- In2TeS4 in I4/m, No. 87: an estimate of the branch point (r²SCAN) height of the branch point above the valence-band top 0.68 eV